Simulation summary

formula  space group  case  method  remark  net moment [μB per atom]
Np2Pt2In  P4/mbm, #127  -  DFT-PBEsol  -  1.44
(010)-oriented Ir3Co4 surface  P-1, #2  10.4 Å film  DFT-HSE06  doubtful: the cells may be in different spin or electronic states, so their differences needn't come from the stated change  1.62
CeAl2Ge2  P-3m1  -  HSEsol  -  0.26
MnCo2  Cmcm  (001) surface, 9.7 Å film  DFT (LDA)  -  0.23
(010)-oriented europium(II) hydride surface  Pnma, #62  7.3 Å film  DFT-r2SCAN  -  2.33
Cs2MnF2Cl4  I4/mmm, #139  -  DFT-PBEsol  -  0.33
RuPd5Pt3  Imm2, #44  -  vdW-DF2  doubtful  0.52
TiVO4  C2221  (110) surface, 13.8 Å film  HSEsol  -  0.17
Fe2P2O7  -  (010) film, about 12 Å thick  DFT-r2SCAN  -  0.73
(110)-oriented MnIr2Al3 surface  P4/mmm, #123  8.3 Å film  r2SCAN+rVV10  -  0.62
Cs2IrCl4IBr  I4mm, #107  -  DFT-PBEsol  -  0.10
(10-10)-oriented MnNi5 surface  P-62m, #189  3.7 Å film  optB88-vdW  -  1.18
Fe2Co3Ni2  -  (100) slab, about 8 Å thick (on the ordered crystal's own axes)  DFT-HSE06  -  1.95
(10-10)-oriented IrCo surface  P-3m1, #164  9.2 Å film  DFT-PBEsol  -  0.89
(11-20)-oriented Cs2NaFeH6 surface  P-3m1, #164  12.3 Å film  optPBE-vdW  -  0.10
vanadium(III) chloride  P-31m, #162  isolated sheet, 1 layer  DFT-r2SCAN  -  0.50
MnCr2TaO8  Cmmm  (010) surface, 9.6 Å film  DFT-r2SCAN  not the ground state  0.67
(11-20)-oriented PtPdNi2 surface  R-3m, #166  6.6 Å film  DFT-r2SCAN  -  0.59
(110)-oriented Y2CoAg surface  P4/mmm, #123  4.7 Å film  DFT-PBEsol  -  0.11
LiCrBr4  P2/m, #10  isolated sheet, 1 layer  rVV10  -  0.50
MnNiGe  Cmcm, #63  -  DFT-PBEsol  -  0.87
Sc3CoIn2  P4/mmm, #123  -  WC  doubtful: a missing or small moment may come from starting with too little spin, or none  0.09
Fe6SiSn2  P-62m, #189  -  SCAN  -  1.48
ordered Ba1.5Ca0.5SrFeO6  P-4, #81  -  DFT-HSE06  doubtful  0.40